* Y2Fe5Ni3B2 in P6mm: r2SCAN meta-GGA log moment slope with log volume 0.78, hydrostatic bulk modulus 151 GPa
* AcInO3 in Pnma: r2SCAN meta-GGA electrons per atom (filled shells, In 5s) 0.5, band centre from the valence band top (filled shells, In 5s) -4.67 eV, electrons per atom (filled shells, In 5p) 0.7, band centre from the valence band top (filled shells, In 5p) -2.67 eV, electrons per atom (filled shells, Ac 6d) 1.1, band centre from the valence band top (filled shells, Ac 6d) -2.12 eV